With DFT (r2SCAN), we obtain for triclinic BaPd(IO$_{3}$)$_{4}$ [P1, #1] a highest polar longitudinal frequency of 816 cm-1.